{"formula": "Si(100)-(2×1), with one H on each dimer atom", "case": "etch step F2(g) → F (on a further Si and a further Si) + F (on the site's neighbour Si), with the surface's Si-Si parted (the first reaction of F2 near the Si-Si dimer bond of (*Si)2(*SiH)SiH; biaxially strained by -2%), 1.14 nm² cell", "xc": "r²SCAN+rVV10", "out-of-plane dipole change per cell with the reaction products still adsorbed (relative to the surface before reaction, positive outwards) [e Å]": -0.14}